According to harmonic transition-state theory on rev-vdW-DF2, the SiH3Cl* → SiH2Cl* + H* step on Co/Si-terminated CoSi(100) carrying 3.2 preadsorbed N,N'-dimethylacetamidinate (Me-amd) ligands per nm² (1.56 nm² cell, Me-amd: N,N'-dimethylacetamidinate) (remark: this method missed its lab check on clean surfaces' barriers; the surface itself rearranges; the layer rearranges into a higher form than its reference, and a lower one may exist; it may split as it lands; the layer has a lower arrangement that the search missed) has a base-10 logarithm of the forward reaction rate constant in s⁻¹ at 200 °C of 11.7, a base-10 logarithm of the forward reaction rate constant in s⁻¹ at 300 °C of 12.0 and a base-10 logarithm of the forward reaction rate constant in s⁻¹ at 400 °C of 12.3.

At the harmonic transition-state theory on rev-vdW-DF2 level, the reaction Al(C2H5)2(Cp)* → Al(C2H5)(Cp)* + C2H5* on Al-terminated RuAl(100) (remark: this method missed its lab check on barriers; an adsorbate's ring lies on the surface, and has nearly left its metal) shows a base-10 logarithm of the forward reaction rate constant in s⁻¹ at 200 °C of 4.6, a base-10 logarithm of the forward reaction rate constant in s⁻¹ at 300 °C of 6.1 and a base-10 logarithm of the forward reaction rate constant in s⁻¹ at 400 °C of 7.1.

According to harmonic transition-state theory on optB88-vdW//rev-vdW-DF2, the reaction Cu(hfac)(cod)* → Cu(CF3C(O)CC(CF3)O)(cod)* + H* on Al/Cu-terminated η2-CuAl(001) (axes b < c < a) (cod: 1,5-cyclooctadiene, hfac: hexafluoroacetylacetonate) (remark: the same calculation in rev-vdW-DF2 missed its lab check on barriers; an adsorbed state has a lower form, perhaps behind a barrier; it probably has a faster way to split) has a base-10 logarithm of the forward reaction rate constant in s⁻¹ at 200 °C of -11.3, a base-10 logarithm of the forward reaction rate constant in s⁻¹ at 300 °C of -7.0 and a base-10 logarithm of the forward reaction rate constant in s⁻¹ at 400 °C of -3.9.

At the harmonic transition-state theory on optB88-vdW//rev-vdW-DF2 level, the reaction Al(hfac)(CH3)2* → Al(hfac)(CH3)* + CH3* on Rh(100) (hfac: hexafluoroacetylacetonate) (remark: the same calculation in rev-vdW-DF2 missed its lab check on barriers) shows a base-10 logarithm of the forward reaction rate constant in s⁻¹ at 200 °C of 12.8, a base-10 logarithm of the forward reaction rate constant in s⁻¹ at 300 °C of 12.8, a base-10 logarithm of the forward reaction rate constant in s⁻¹ at 400 °C of 12.9, a base-10 logarithm of the per-site reverse rate constant in s⁻¹ at 300 °C and unit coverages of 5.3 and a log10 of the reactive sticking coefficient at 300 °C of 0.0.

At the harmonic transition-state theory on rev-vdW-DF2 level, the reaction CH3CH2NCH2* → CH2CH2NCH2* + H* on Al-terminated Ni2Al3(10-11) (remark: this method missed its lab check on barriers) shows a base-10 logarithm of the forward reaction rate constant in s⁻¹ at 200 °C of -3.5, a base-10 logarithm of the forward reaction rate constant in s⁻¹ at 300 °C of -0.7, a base-10 logarithm of the forward reaction rate constant in s⁻¹ at 400 °C of 1.2, a base-10 logarithm of the per-site reverse rate constant in s⁻¹ at 300 °C and unit coverages of -0.4 and a log10 of the reactive sticking coefficient at 300 °C of 0.0.

According to harmonic transition-state theory on optB88-vdW//rev-vdW-DF2, the reaction Al(CH3CH(CH2)CH3)Br2* → Al(CH3CH(CH2)CH3)Br* + Br* on Al-terminated D023-ZrAl3(110) (remark: the same calculation in rev-vdW-DF2 missed its lab check on barriers) has a base-10 logarithm of the forward reaction rate constant in s⁻¹ at 200 °C of 12.0, a base-10 logarithm of the forward reaction rate constant in s⁻¹ at 300 °C of 12.1, a base-10 logarithm of the forward reaction rate constant in s⁻¹ at 400 °C of 12.1, a base-10 logarithm of the per-site reverse rate constant in s⁻¹ at 300 °C and unit coverages of 10.9 and a log10 of the reactive sticking coefficient at 300 °C of 0.0.

According to harmonic transition-state theory on optB88-vdW//rev-vdW-DF2, the reaction HfCp(NH)Cl3* → HfCp(NH)Cl2* + Cl* on Hf/N-terminated HfN(100) (remark: the same calculation in rev-vdW-DF2 missed its lab check on barriers; the saddle has no imaginary mode on a rigid slab) has a base-10 logarithm of the forward reaction rate constant in s⁻¹ at 200 °C of 6.5, a base-10 logarithm of the forward reaction rate constant in s⁻¹ at 300 °C of 7.6, a base-10 logarithm of the forward reaction rate constant in s⁻¹ at 400 °C of 8.3 and a base-10 logarithm of the per-site reverse rate constant in s⁻¹ at 300 °C and unit coverages of 7.3.

According to harmonic transition-state theory on RPBE//rev-vdW-DF2, the reaction OC(O)CHC(O)O* → OC(O)CHCO* + O* on Pt(111) has a base-10 logarithm of the forward reaction rate constant in s⁻¹ at 200 °C of 3.2, a base-10 logarithm of the forward reaction rate constant in s⁻¹ at 300 °C of 4.9, a base-10 logarithm of the forward reaction rate constant in s⁻¹ at 400 °C of 6.2 and a base-10 logarithm of the per-site reverse rate constant in s⁻¹ at 300 °C and unit coverages of 3.6.

According to harmonic transition-state theory on r2SCAN+rVV10//rev-vdW-DF2, the Ir(cod)(Cp)* + O* → Ir(cyclo-CCH2CH2CHCHCH2CH2CH)(Cp)* + OH* step on Ir(211) (cod: 1,5-cyclooctadiene) (remark: the same calculation in rev-vdW-DF2 missed its lab check on barriers; an adsorbate's ring lies on the surface, and has nearly left its metal; the barrier may be far too high, as the path may not begin at the reactant's lowest pose) has a lg(k_f/s⁻¹) at 200 °C, site-normalised, unit coverages of -13.4, a lg(k_f/s⁻¹) at 300 °C, site-normalised, unit coverages of -8.8 and a lg(k_f/s⁻¹) at 400 °C, site-normalised, unit coverages of -5.6.

At the harmonic transition-state theory on r2SCAN+rVV10//rev-vdW-DF2 level, the IrF6* → IrF5* + F* elementary reaction on Si-terminated IrSi ((011) facet, axes b < a < c) with an I precoverage of 7.6 per nm² (1.57 nm² cell) (remark: the same calculation in rev-vdW-DF2 missed its lab check on clean surfaces' barriers; the layer rearranges into a higher form than its reference, and a lower one may exist; may be too fast, as any rise to the separated fragments isn't counted) shows a base-10 logarithm of the forward reaction rate constant in s⁻¹ at 200 °C of 10.2, a base-10 logarithm of the forward reaction rate constant in s⁻¹ at 300 °C of 10.6 and a base-10 logarithm of the forward reaction rate constant in s⁻¹ at 400 °C of 10.9.

At the harmonic transition-state theory on r2SCAN+rVV10//rev-vdW-DF2 level, the reaction Ni(EtCp)2* → Ni(cyclo[C(CHCH3)CHCHCHCH])(EtCp)* + H* on Al/Ni-terminated NiAl(110) precovered with 11.0 H per nm² (1.64 nm² cell) (remark: the same calculation in rev-vdW-DF2 missed its lab check on clean surfaces' barriers; may be too fast, as any rise to the separated fragments isn't counted) shows a base-10 logarithm of the forward reaction rate constant in s⁻¹ at 200 °C of -0.3, a base-10 logarithm of the forward reaction rate constant in s⁻¹ at 300 °C of 1.9, a base-10 logarithm of the forward reaction rate constant in s⁻¹ at 400 °C of 3.5 and a common logarithm of the reaction probability per surface collision from the gas phase at 300 °C, layer blocking not included of -9.4.

At the harmonic transition-state theory on RPBE//rev-vdW-DF2 level, CH3CH2I* → C2H5* + I* on Ru(0001) with 3.1 nm⁻² of preadsorbed N,N'-dimethylacetamidinate (1.59 nm² cell, Me-amd: N,N'-dimethylacetamidinate) (remark: the reactant is unbound in this method, so this means little) shows a base-10 logarithm of the forward reaction rate constant in s⁻¹ at 200 °C of 8.2, a base-10 logarithm of the forward reaction rate constant in s⁻¹ at 300 °C of 9.0 and a base-10 logarithm of the forward reaction rate constant in s⁻¹ at 400 °C of 9.5.

At the harmonic transition-state theory on optB88-vdW//rev-vdW-DF2 level, the reaction Ta((CH3)3CN)(HN(CH3)2)N* → Ta((CH3)3CN)N* + HN(CH3)2* on N-terminated ε-TaN(10-11) (remark: the same calculation in rev-vdW-DF2 missed its lab check on barriers; the barrier may be far too high, as the path may not begin at the reactant's lowest pose; the saddle is mainly another motion than the bond's breaking) shows a base-10 logarithm of the forward reaction rate constant in s⁻¹ at 200 °C of 0.1, a base-10 logarithm of the forward reaction rate constant in s⁻¹ at 300 °C of 2.4, a base-10 logarithm of the forward reaction rate constant in s⁻¹ at 400 °C of 4.1 and a base-10 logarithm of the per-site reverse rate constant in s⁻¹ at 300 °C and unit coverages of 2.2.

According to harmonic transition-state theory on rev-vdW-DF2, the reaction AlH3(N(CH3)3)* → AlH3* + N(CH3)3* on Mo(110) precovered with 2.3 (Cp) per nm² (1.75 nm² cell) (remark: this method missed its lab check on clean surfaces' barriers; it may split as it lands; may be too fast, as any rise to the separated fragments isn't counted) has a base-10 logarithm of the forward reaction rate constant in s⁻¹ at 200 °C of 3.9, a base-10 logarithm of the forward reaction rate constant in s⁻¹ at 300 °C of 5.6 and a base-10 logarithm of the forward reaction rate constant in s⁻¹ at 400 °C of 6.9.

At the harmonic transition-state theory on rev-vdW-DF2 level, the reaction Co(acac)2* → Co(acac)* + acac* on Si-terminated CoSi2(111) precovered with 6.1 Co per nm² (1.49 nm² cell, acac: acetylacetonate) (remark: this method missed its lab check on clean surfaces' barriers; the barrier may be too high, as the path starts above the reactants' lowest state; may be too fast, as any rise to the separated fragments isn't counted) shows a base-10 logarithm of the forward reaction rate constant in s⁻¹ at 200 °C of 5.2, a base-10 logarithm of the forward reaction rate constant in s⁻¹ at 300 °C of 6.8, a base-10 logarithm of the forward reaction rate constant in s⁻¹ at 400 °C of 7.9 and a log10 of the reactive sticking coefficient at 300 °C of 0.0.

At the harmonic transition-state theory on optB88-vdW//rev-vdW-DF2 level, the reaction Hf(CH3)2Cp2* + H* → Hf(CH3)Cp2* + CH4* on Si-terminated HfSi(210) (axes b < c < a) (remark: the same calculation in rev-vdW-DF2 missed its lab check on barriers; the saddle is only one stage's, and another may be higher; DFT didn't follow the whole path) shows a lg(k_f/s⁻¹) at 200 °C, site-normalised, unit coverages of -3.4, a lg(k_f/s⁻¹) at 300 °C, site-normalised, unit coverages of -0.5, a lg(k_f/s⁻¹) at 400 °C, site-normalised, unit coverages of 1.6 and a base-10 logarithm of the per-site reverse rate constant in s⁻¹ at 300 °C and unit coverages of -7.3.

At the harmonic transition-state theory on RPBE//rev-vdW-DF2 level, the Al(C2H5)3* → Al(C2H5)2* + C2H5* step on Al-terminated Al3Ti(110) already holding 5.0 C2H5* per nm² (1.4 nm² cell) (remark: it may split as it lands; the layer rearranges into a higher form than its reference, and a lower one may exist; may be too fast, as any rise to the separated fragments isn't counted; further bonds break past the saddle; the reactant is unbound in this method, so this means little) shows a base-10 logarithm of the forward reaction rate constant in s⁻¹ at 200 °C of -27.8, a base-10 logarithm of the forward reaction rate constant in s⁻¹ at 300 °C of -21.5 and a base-10 logarithm of the forward reaction rate constant in s⁻¹ at 400 °C of -17.0.

According to harmonic transition-state theory on rev-vdW-DF2, SiH4* → SiH3* + H* on a NiSi(111) slab (Ni/Si-terminated) with a preadsorbed EtCp coverage of 1.9 nm⁻² (1.54 nm² cell) (remark: this method missed its lab check on clean surfaces' barriers; an adsorbed state may be short-lived; the saddle has no imaginary mode on a rigid slab) has a base-10 logarithm of the forward reaction rate constant in s⁻¹ at 200 °C of 9.4, a base-10 logarithm of the forward reaction rate constant in s⁻¹ at 300 °C of 9.7 and a base-10 logarithm of the forward reaction rate constant in s⁻¹ at 400 °C of 9.9.

According to harmonic transition-state theory on RPBE//rev-vdW-DF2, HCO* → CH* + O* on the Ni-terminated δ-Ni2Si(100) surface (b < a < c setting) with 15.3 Si/nm² preadsorbed (1.05 nm² cell) has a base-10 logarithm of the forward reaction rate constant in s⁻¹ at 200 °C of 6.4, a base-10 logarithm of the forward reaction rate constant in s⁻¹ at 300 °C of 7.6, a base-10 logarithm of the forward reaction rate constant in s⁻¹ at 400 °C of 8.5 and a base-10 logarithm of the per-site reverse rate constant in s⁻¹ at 300 °C and unit coverages of -8.5.

According to harmonic transition-state theory on r2SCAN+rVV10//rev-vdW-DF2, Si3H8* dissociating into SiH3SiHSiH3* and H* on Ru/Si-terminated RuSi (CsCl type) (110) precovered with 3.1 PF3 per square nanometre (0.97 nm² cell) (remark: the same calculation in rev-vdW-DF2 missed its lab check on clean surfaces' barriers; an adsorbate has partly split; it may split as it lands) has a base-10 logarithm of the forward reaction rate constant in s⁻¹ at 200 °C of 6.4, a base-10 logarithm of the forward reaction rate constant in s⁻¹ at 300 °C of 7.5 and a base-10 logarithm of the forward reaction rate constant in s⁻¹ at 400 °C of 8.3.

At the harmonic transition-state theory on r2SCAN+rVV10//rev-vdW-DF2 level, SiH4* + Br* ⟶ SiH3* + HBr* over the Si-terminated tetragonal-phase MoSi2(112) slab precovered with 6.5 Br atoms per nm² (1.24 nm² cell) (remark: the same calculation in rev-vdW-DF2 missed its lab check on clean surfaces' barriers; the surface itself rearranges; the layer has a lower arrangement that the search missed; the layer rearranges into a higher form than its reference, and a lower one may exist) shows a lg(k_f/s⁻¹) at 200 °C, site-normalised, unit coverages of -10.5, a lg(k_f/s⁻¹) at 300 °C, site-normalised, unit coverages of -6.5 and a lg(k_f/s⁻¹) at 400 °C, site-normalised, unit coverages of -3.7.

According to harmonic transition-state theory on RPBE//rev-vdW-DF2, the reaction MoH2Cp2* + H* → MoHCp2* + H2* on Si-terminated Mo5Si3(110) (remark: a lower path, on which other bonds change too, may exist) has a lg(k_f/s⁻¹) at 200 °C, site-normalised, unit coverages of -3.3, a lg(k_f/s⁻¹) at 300 °C, site-normalised, unit coverages of -0.4, a lg(k_f/s⁻¹) at 400 °C, site-normalised, unit coverages of 1.7 and a base-10 logarithm of the per-site reverse rate constant in s⁻¹ at 300 °C and unit coverages of -3.3.

According to harmonic transition-state theory on optB88-vdW//rev-vdW-DF2, the reaction Si(CH3)(N(C(CH3)(NCH3))(CH3))* → SiN(C(CH3)(NCH3))(CH3)* + CH3* on Ni(111) (remark: the same calculation in rev-vdW-DF2 missed its lab check on barriers) has a base-10 logarithm of the forward reaction rate constant in s⁻¹ at 200 °C of 1.1, a base-10 logarithm of the forward reaction rate constant in s⁻¹ at 300 °C of 3.2, a base-10 logarithm of the forward reaction rate constant in s⁻¹ at 400 °C of 4.7 and a base-10 logarithm of the per-site reverse rate constant in s⁻¹ at 300 °C and unit coverages of 6.6.

According to harmonic transition-state theory on RPBE//rev-vdW-DF2, SiBr(CH3)3* dissociation into SiBr(CH3)2* and CH3* on W(110) (remark: only an estimate, as no saddle converged; further bonds break past the saddle) has a base-10 logarithm of the forward reaction rate constant in s⁻¹ at 200 °C of -1.7, a base-10 logarithm of the forward reaction rate constant in s⁻¹ at 300 °C of 0.9, a base-10 logarithm of the forward reaction rate constant in s⁻¹ at 400 °C of 2.8 and a log10 of the reactive sticking coefficient at 300 °C of -16.3.

According to harmonic transition-state theory on rev-vdW-DF2, cleavage of MoOCl4* into MoCl4* + O* on a Mo3Si(110) slab terminated by Si and pre-covered by 5.9 CH3 per nm² (1.35 nm² cell) (remark: this method missed its lab check on clean surfaces' barriers; the layer rearranges into a higher form than its reference, and a lower one may exist; may be too fast, as any rise to the separated fragments isn't counted) has a base-10 logarithm of the forward reaction rate constant in s⁻¹ at 200 °C of 5.5, a base-10 logarithm of the forward reaction rate constant in s⁻¹ at 300 °C of 6.7, a base-10 logarithm of the forward reaction rate constant in s⁻¹ at 400 °C of 7.5 and a common logarithm of the reaction probability per surface collision from the gas phase at 300 °C, layer blocking not included of 0.0.

According to harmonic transition-state theory on optB88-vdW//rev-vdW-DF2, iodine loss from adsorbed SiIOCH(CH3)2 (SiIOCH(CH3)2* → SiOCH(CH3)2* + I*) on the Si/Ti-terminated C54-TiSi2(131) slab with bulk axes a < b < c (remark: the same calculation in rev-vdW-DF2 missed its lab check on barriers) has a base-10 logarithm of the forward reaction rate constant in s⁻¹ at 200 °C of 12.4, a base-10 logarithm of the forward reaction rate constant in s⁻¹ at 300 °C of 12.4, a base-10 logarithm of the forward reaction rate constant in s⁻¹ at 400 °C of 12.4 and a base-10 logarithm of the per-site reverse rate constant in s⁻¹ at 300 °C and unit coverages of 8.5.

At the harmonic transition-state theory on optB88-vdW//rev-vdW-DF2 level, the reaction Al(N(CH3)2)3* → Al(N(CH3)2)2* + N(CH3)2* on Al/Cu-terminated θ-CuAl2(101) (remark: the same calculation in rev-vdW-DF2 missed its lab check on barriers) shows a base-10 logarithm of the forward reaction rate constant in s⁻¹ at 200 °C of 8.2, a base-10 logarithm of the forward reaction rate constant in s⁻¹ at 300 °C of 9.1, a base-10 logarithm of the forward reaction rate constant in s⁻¹ at 400 °C of 9.7, a base-10 logarithm of the per-site reverse rate constant in s⁻¹ at 300 °C and unit coverages of 10.6 and a log10 of the reactive sticking coefficient at 300 °C of 0.0.

At the harmonic transition-state theory on optB88-vdW//rev-vdW-DF2 level, the reaction Pt(CH3)2(CO)2* → Pt(CH3)2(CO)* + CO* on Si-terminated PtSi(011) (axes b < a < c) precovered with 3.8 N(CH3)2 per nm² (1.58 nm² cell) (remark: the same calculation in rev-vdW-DF2 missed its lab check on clean surfaces' barriers; may be too fast, as any rise to the separated fragments isn't counted) shows a base-10 logarithm of the forward reaction rate constant in s⁻¹ at 200 °C of 9.5, a base-10 logarithm of the forward reaction rate constant in s⁻¹ at 300 °C of 10.3, a base-10 logarithm of the forward reaction rate constant in s⁻¹ at 400 °C of 10.8 and a common logarithm of the reaction probability per surface collision from the gas phase at 300 °C, layer blocking not included of -2.0.